Simulation summary

Crystal; Symmetry; Case; Method; Remark; Result
surface reaction Rh(cyclo[C(CH2)CHCHCHCH])_ads → Rh_ads + cyclo[C(CH2)CHCHCHCH]_ads on Rh(111); -; -; harmonic transition-state theory on r2SCAN+rVV10//rev-vdW-DF2; "the same calculation in rev-vdW-DF2 missed its lab check on barriers; the saddle has no imaginary mode on a rigid slab; the slab's lower magnetic state isn't used"; "base-10 logarithm of the forward reaction rate constant in s⁻¹ at 200 °C 8.6; base-10 logarithm of the forward reaction rate constant in s⁻¹ at 300 °C 9.3; base-10 logarithm of the forward reaction rate constant in s⁻¹ at 400 °C 9.9; log10 of the site-normalized backward rate constant in s⁻¹ at unit coverages, 300 °C 9.5"
gaseous InH(SiMe3); -; name: hydrido(trimethylsilyl)indium; ωB97M-V//ωB97X-D3(BJ); not checked against measurements; adiabatic electron affinity 1.39 eV
reaction Ir(SiH3)(CO)3(g) + e⁻ → Ir(SiH3)(CO)2⁺(g) + CO(g) + 2e⁻; -; -; B2GP-PLYP-D3(BJ)//ωB97X-D3(BJ); not checked against measurements; thermochemical onset at 0 K 9.94 eV
Si2Cl6* → 2 SiCl3* on Si-terminated TaSi2(10-12); -; -; RPBE//rev-vdW-DF2; "a lower path, on which other bonds change too, may exist; DFT didn't follow the whole path"; transition-state energy relative to the gas-phase reactant 1.67 eV
amorphous Ga2O3 with one O atom replaced by N; -; -; r²SCAN; "a learned potential made the glass; not checked against measurements, and a related check on crystals missed; a single hole may be bound too weakly"; "σ[ε(+1/0)], site-to-site 0.50 eV; σ[ε(0/-1)], site-to-site 0.22 eV; σ[ε(+1/0) − EV] over sites 0.52 eV; σ[ε(0/-1) − EV] over sites 0.25 eV"
substitutional Ta on the Mo site with an adjacent H adatom in freestanding single-layer 2H-MoSe2; -; -; HSE; "the same atoms are lower as another defect; such values missed their lab check"; "(0/1−) thermodynamic transition level above the valence band edge 1.86 eV; (0/1−) thermodynamic transition level below the conduction band edge 0.12 eV; (0/-1) transition level referenced to vacuum -3.87 eV"
Si; Fd-3m; in compression along [100], other stresses relaxed; r²SCAN; -; small-strain Young's modulus 136 GPa
W-doped monoclinic Hf0.5Zr0.5O2 (P21/c) with 6.25% of cation sites doped and charge-compensating cation vacancies on 3.12% of cation sites; -; fully relaxed, single Zr15Hf14W2O64 SQS; r2SCAN+rVV10; -; "Born effective charge Z* of W (average) 6.69 e; Born effective charge Z* of Hf (average) 5.22 e; Born effective charge Z* of Zr (average) 5.30 e; Born effective charge Z* of O (average) -2.59 e"